- La2O3(0001) (hexagonal, hydroxylated, 10.0 OH/nm²), O atom (in HO2; bonded to H and O, and to La of the surface; donating an H bond to O) of the adsorbed product of the step OH* + H2O2 → OOH* + H2O, areal coverage of 0.83 per square nanometer: HSE06 ΔSCF on r2SCAN+rVV10 geometries (remark: its lab check passed, but had no case like this; one of several forms of this termination; the surface is metastable, as it has a lower form; the substrate's O line converged slowly; the product may have lower forms; a little less sure, as it converged slowly) ΔBE(O 1s) vs. the substrate peak 4.46 eV
- amorphous Si2N2O with 1.7 NH2, 3.4 OH and 3.4 NH per nm², O atom (in HO2; bonded to O, and to Si of the surface) of the adsorbed product of the step NH2* + H2O2 → OOH* + NH3, coverage 0.85 per nm²: PBEsol ΔSCF on r2SCAN+rVV10 geometries (remark: not checked against measurements; one small patch, and a learned potential made the glass; the surface is metastable, as it has a lower form; the product may have lower forms; less sure, as electrons probably drifted into a level that the hole pulls down) O 1s binding energy shift relative to the O atom bonded to H and O in gas-phase H2O2 -2.66 eV
- α-quartz germanium(IV) oxide, P_Ge–V_O, charge -1, atom: O with 1 P at 1.48 Å, part of the defect: HSE06 ΔSCF on r2SCAN geometries (remark: such values missed their lab check) O 1s core-level shift relative to the perfect crystal -1.41 eV
- amorphous phase of In-Ga-Zn-O with 3:1:1 cation stoichiometry, O atom (neighbours Zn at 2.05 Å (which has 4 O), Zn at 2.08 Å (4 O), In at 2.10 Å (5 O), In at 2.16 Å (4 O); 2.46 Å from the defect) at an O vacancy (charge +2; the missing O was bonded to 3 In and 1 Zn; nearest metals In at 2.5 Å, In at 2.6 Å, Zn at 2.7 Å, In at 2.9 Å and In at 3.4 Å): HSE06 ΔSCF on r2SCAN geometries (remark: not checked against measurements; a learned potential made the glass; without the cell's charged background, about 0.2 eV higher per unit of positive charge) O 1s BE shift vs. mean O BE of the defect-free film 0.80 eV
- hydroxylated wz-ZnO(0001) (5.6 μ-OH nm⁻²), O atom (in HO2; bonded to O, and to Zn of the surface; accepting an H bond from O) of reacted H2O2 (split into HO2 (on Zn) and H (on O)), areal coverage of 0.92 per square nanometer: HSE06 ΔSCF on r2SCAN+rVV10 geometries (remark: not checked against measurements; the slab has an unscreened polarization field; other products may be lower; less sure, as electrons probably drifted into a level that the hole pulls down) O 1s binding energy shift relative to the O atom bonded to H and O in gas-phase H2O2 -6.18 eV
- bare Mo(110), O atom (bonded to C and Ru) of intact adsorbed Ru(acac)3, coverage 0.65 per nm²: r2SCAN ΔSCF on r2SCAN+rVV10 geometries (remark: not checked against measurements; partly dissociated, with a bond stretched by over 18%; at best metastable, as a reacted form is lower; a charge-transfer final state, so the main line may lie higher) O 1s BE shift from O with 2 bonded H neighbors in H2O vapor (WF of the adsorbate-free surface added) -3.81 eV, final-state (FS) term of the O 1s CLS (ref. O bound to 2 H in H2O gas, adsorbate-free surface WF added) -4.92 eV
- Ru(0001), with a full layer of H in fcc hollows, O atom (in a molecule with no bond to the surface; bonded to C and Hf; O-C 1.39 Å, O-Hf 1.93 Å; one of 3 alike) of intact adsorbed Hf(OMe)4, coverage 0.99 per nm²: RPBE ΔSCF on r2SCAN+rVV10 geometries (remark: not checked against measurements; the hole is probably overscreened in this small cell) core-level O 1s binding-energy shift (relative to O bonded to C and Hf in gaseous Hf(OMe)4, after adding the adsorbate-free surface's work function) -0.91 eV
- Al2O3/Si(001) interface, O atom (bonded to 2 Al at 1.70 to 1.71 Å with an angle of 137°; 6.1 Å from the defect's centre; 3.6 Å into the amorphous Al2O3 from the other interface) at an O vacancy (charge 0; 6.7 Å into the amorphous Al2O3 from the interface) in a stack: PBEsol ΔSCF on HSE06 geometries (remark: atoms' shifts narrowly missed their lab check; one small model of the interface; includes a wider rearrangement of the stack) defect-induced shift in the O 1s binding energy of the same atom -0.12 eV, initial-state O 1s binding energy shift relative to the same atom in the defect-free structure -0.11 eV, final-state (screening) contribution to the O 1s binding energy shift relative to the same atom in the defect-free structure -0.01 eV